First-principles data

According to r²SCAN, N$_{24}$V$_{47}$W [Cm] has a bulk elastic modulus of 288 GPa.